DFT results

At the MACE-MPA-0 (machine-learned potential) level, La₇Ac (space group Fm3̄m) shows an energy of mixing from Ac and La in the Fm-3m structure of 5.142 meV/atom, a Poisson's ratio (Hill average) of 0.208, a longitudinal speed of sound in a polycrystal of 2.612 km/s, a transverse speed of sound in a polycrystal of 1.586 km/s and an elastic Debye temperature of 155.3 K.